First-principles data

compound  system  method  remark  result
C2 adsorbed on Ni/Si-terminated NiSi(111) precovered with 13.0 Si per nm²  1.16 nm² cell  rev-vdW-DF2  the surface itself rearranges  shortest C-Si distance (adsorbate C, surface Si) 1.83 Å; d_C–C of the adsorbed species 1.38 Å
CH2CCHC* on Co/Si-terminated CoSi(100) with Si* preadsorbed at 13.7 nm⁻²  cell cross-section 1.17 nm^2  rev-vdW-DF2  -  shortest C-Si distance (adsorbate C, surface Si) 1.84 Å; maximum C-C bond length within the adsorbate 1.47 Å; length of the longest C-H bond within the adsorbed species 1.10 Å
CH3CH2CH2CH on Si-terminated Mo3Si(110)  -  rev-vdW-DF2  -  shortest C-Si distance (adsorbate C, surface Si) 1.90 Å; shortest C-Mo distance (adsorbate C, surface Mo) 2.21 Å; maximum C-C bond length within the adsorbate 1.54 Å
cyclo[C(CHCH3)CCHCHCH] adsorbed on Si-terminated NiSi2(111)  -  rev-vdW-DF2  -  shortest C-Si distance (adsorbate C, surface Si) 1.95 Å; shortest C-Ni distance (adsorbate C, surface Ni) 2.16 Å; maximum C-C bond length within the adsorbate 1.52 Å
cyclo[CH(SiCl3)CHCHCHCH] ring adsorbed on Si-terminated IrSi(011) (b < a < c setting)  -  rev-vdW-DF2  -  shortest C-Si distance (adsorbate C, surface Si) 1.92 Å; shortest C-Ir distance (adsorbate C, surface Ir) 2.34 Å; length of the longest Cl-Si bond within the adsorbed species 2.06 Å; adsorbate Si–C bond length 1.87 Å; maximum C-C bond length within the adsorbate 1.56 Å
SiCl3CH2CHCH2 adsorbate on PtSi(011) with Si termination, indexed with axes b < a < c  -  rev-vdW-DF2  -  shortest C-Si distance (adsorbate C, surface Si) 1.94 Å; maximum C-C bond length within the adsorbate 1.57 Å; adsorbate C–Si bond length 1.86 Å; length of the longest Si-Cl bond within the adsorbed species 2.06 Å
HfCp2Me2 adsorbed on dried amorphous SiO2, with strained, exposed Si and 1.4 free OH per nm²  not dissociated, surface concentration 0.69E14 cm-2  r²SCAN+rVV10  one small patch, and a learned potential made the glass; the surface is metastable, as it has a lower form; at best metastable, as a reacted form is lower in r2SCAN+rVV10  shortest adsorbate–surface C–Si distance 1.93 Å; maximum change in Hf–C bond length upon adsorption 0.209 Å; maximum change in C–H bond length upon adsorption 0.013 Å
CF3 adsorption on Si(100)-2×1 with a single Cl on each atom of every dimer  not dissociated, surface concentration 0.85E14 cm-2  r²SCAN+rVV10  a bond of the surface opens  shortest adsorbate–surface C–Si distance 1.96 Å; maximum change in C–F bond length upon adsorption 0.035 Å
clean C54-TiSi2(001) with adsorbed CH3  not dissociated, surface concentration 0.64E14 cm-2  RPBE  the thin slab distorts; the surface is metastable, as it has a lower form  shortest adsorbate–surface C–Si distance 1.96 Å
surface-bound CHCHCHCHCC on silicon-terminated tetragonal WSi2(112)  -  rev-vdW-DF2  the surface itself rearranges  shortest C-Si distance (adsorbate C, surface Si) 1.84 Å; shortest C-W distance (adsorbate C, surface W) 2.26 Å; maximum C-C bond length within the adsorbate 1.45 Å
CH3CC adsorbed on Si-terminated hexagonal MoSi2(10-11)  -  rev-vdW-DF2  -  shortest C-Si distance (adsorbate C, surface Si) 1.85 Å; shortest C-Mo distance (adsorbate C, surface Mo) 2.28 Å; maximum C-C bond length within the adsorbate 1.51 Å; adsorbate C–H bond length 1.10 Å
CH3NCCH2 adsorbed on Si-terminated CoSi2(111)  -  rev-vdW-DF2  -  shortest C-Si distance (adsorbate C, surface Si) 1.99 Å; shortest C-Co distance (adsorbate C, surface Co) 1.92 Å; shortest N-Si distance (adsorbate N, surface Si) 1.82 Å; adsorbate C–H bond length 1.10 Å; d_C–C of the adsorbed species 1.46 Å; length of the longest C-N bond within the adsorbed species 1.46 Å
HCHO adsorbed on Si-terminated ZrSi2(021) (axes c < a < b)  -  rev-vdW-DF2  -  shortest C-Si distance (adsorbate C, surface Si) 1.93 Å; shortest O-Zr distance (adsorbate O, surface Zr) 1.98 Å; adsorbate C–H bond length 1.11 Å; adsorbate C–O bond length 1.41 Å
CO/β-Si3N4(0001) (clean surface)  not dissociated, surface concentration 0.67E14 cm-2  r²SCAN+rVV10  the surface is metastable, as it has a lower form  shortest adsorbate–surface C–Si distance 2.17 Å; shortest adsorbate–surface O–Si distance 1.80 Å; shortest adsorbate–surface C–N distance 1.33 Å; maximum change in C–O bond length upon adsorption 0.214 Å
CHCCH adsorbed on Si-terminated TaSi2(10-12)  -  rev-vdW-DF2  the surface itself rearranges  shortest C-Si distance (adsorbate C, surface Si) 1.88 Å; shortest C-Ta distance (adsorbate C, surface Ta) 2.20 Å; adsorbate C–H bond length 1.10 Å; maximum C-C bond length within the adsorbate 1.41 Å
CH2CHCHC on Si-terminated NbSi2(10-12)  -  rev-vdW-DF2  -  shortest C-Si distance (adsorbate C, surface Si) 1.82 Å; shortest C-Nb distance (adsorbate C, surface Nb) 2.20 Å; maximum C-C bond length within the adsorbate 1.49 Å; length of the longest C-H bond within the adsorbed species 1.10 Å